{"compound": "unsupported 6-cation-layer HfO₂ (101) slab cleaved from the tetragonal P42/nmc phase", "system": "orientation given for a 3.6 × 3.6 × 5.2 Å bulk cell, uncapped, calcium doping in the outermost cation plane, 1 Ca in place of Hf with 1 oxygen vacancy per 45 Å² cell", "method": "r2SCAN on r2SCAN+rVV10 geometries", "remark": "the same calculation in r2SCAN+rVV10 missed its lab check; includes the doped film's leaving its phase; the doped film is only metastable with the dopants in the middle", "segregation energy from the film's middle (negative if favorable) [eV per Ca]": -2.449}